Computed values

Mg3PtAg2 [P-3m1] | RPBE | RPBE adsorption energy of OH -0.98 eV